Computed values

crystal & symmetry & system & theory & result \\
\hline
monoclinic Cd$_{4}$HgSeTe$_{4}$ & Cm, monoclinic & (010)-oriented surface, 6.8-Å-thick slab & HSE06 & ionization potential 5.69 eV \\
monoclinic Ga$_{2}$Si$_{2}$O$_{7}$ & C2/m, monoclinic & (110)-oriented surface, 14.5-Å-thick slab & HSE06 & calculated band gap 5.05 eV \\
trigonal TiVN & P3m1, trigonal & neutral vacant N site, cell size N$_{atoms}$ = 27 & GGA-PBEsol & density of states within about 0.4 eV of the Fermi level 0.669 states/eV per atom \\
D022 TaPd$_{3}$ & I4/mmm, tetragonal & - & OFR2 & density of states within about 0.4 eV of the Fermi level 0.397 states/eV per atom \\
tetragonal Mg$_{2}$Zn$_{4}$GeO$_{8}$ & I4/mmm, tetragonal & - & rigid-ion Morse (force field) & shear modulus (Hill average) 90.69 GPa; Young's modulus (Hill average) 228.0 GPa; highest zone-centre vibration of the computed cell 820.1 cm⁻¹; energy of mixing from Mg6GeO8 and Zn6GeO8 in the Fm-3m structure 2.174 meV/atom; Poisson's ratio (Hill average) 0.257; longitudinal speed of sound in a polycrystal 6.952 km/s \\
cubic ZrRhCuIn & F$\bar{4}$3m, cubic & - & PET-OMAD-S (machine-learned potential) & shear modulus (Hill average) 38.49 GPa; Young's modulus (Hill average) 106.3 GPa; elastic constant C11 173.4 GPa; elastic constant C12 136.6 GPa; elastic constant C44 62.72 GPa; Poisson's ratio (Hill average) 0.381 \\
hexagonal Ca$_{3}$Pd$_{2}$In$_{3}$Ge & P$\bar{6}$2m, hexagonal & (10$\bar{1}$0)-oriented surface, 13.1-Å-thick slab & r2SCAN+D3(BJ)-ATM & density of states within about 0.2 eV of the Fermi level 0.344 states/eV per atom \\
orthorhombic ScSbTe$_{3}$ & Pnma, orthorhombic & - & HSE06 & calculated smallest direct gap 1.188 eV \\
Zr2ZnAl & I4/mmm & (100) surface, 10.7 Å film & HISS & density of states within about 0.2 eV of the Fermi level 0.704 states/eV per atom \\
CePtAl4Ge2 & R-3m & neutral Al interstitial, 32-atom cell, from the pure elements & SevenNet-l3i5 (machine-learned potential) & formation energy 0.40 eV \\
rhombohedral FrK$_{2}$Ag$_{3}$Bi$_{2}$ & R$\bar{3}$m, rhombohedral & - & r²SCAN & electron effective mass 0.24 m_e \\
monoclinic Ge$_{2}$SbPTe$_{6}$ & Pm, monoclinic & - & HSE06 & density of states within about 0.4 eV of the Fermi level 0.354 states/eV per atom \\
K3Ag3As2 & R-3m & - & LAK & formation energy -0.45 eV/atom \\
TaS2 & - & N substituting for S in a sheet, 4.17% N & MS-B86bl & work function 5.12 eV \\
orthorhombic Ba$_{2}$HgAs$_{2}$ & Cmc2$_{1}$, orthorhombic & - & MACE-MPA-0 (machine-learned potential) & volume 33.6 Å³/atom \\
Sc4SnC2Se & P-6m2 & - & r²SCAN & lattice constant a 3.443 Å; lattice constant c 13.55 Å \\